DFT results

| crystal | symmetry | method | density of states within about 0.4 eV of the Fermi level [states/eV per atom] |
|---|---|---|---|
| LaPtGaN | P4/nmm, no. 129 | SCAN | 0.296 |